Calculated properties

LaPd2H2 (space group P6/mmm)
functional: isotropic Eliashberg theory in PBEsol
superconducting Tc within the isotropic approximation to Eliashberg theory: 0.9 K